First-principles data

Within rev-vdW-DF2, Hf3ZrSn2 (P-4m2) is found to have an atomic volume of 22.8 Å³ per atom.

Within PET-OMat-S (machine-learned potential), Mn3HgTe4 (P1) (+3% uniaxial strain along [010]) is found to have an ω_max(Γ) of the simulation cell of 177.4 cm^-1.

Within PET-MAD-S 1.6 (machine-learned potential), Zn4CdS4Se (R3m) is found to have an elastic stiffness constant C44 of 22.15 GPa, a Poisson's ratio (Hill) of 0.322, a polycrystalline longitudinal elastic wave velocity vl of 4.789 km s⁻¹, a vt (polycrystal) of 2.455 km s⁻¹ and an elastic Debye temperature θD of 295.7 K.

Within HSE06, Cd4ZnS2Se3 (R3m) (+2% biaxial strain in the (0001) plane, other dimensions held) is found to have a calculated lowest direct band-gap energy E_dir of 1.488 eV, a strain energy per atom of 7.738 meV atom⁻¹ and a mean in-plane stress σ∥ (positive = tensile) of 2.253 GPa.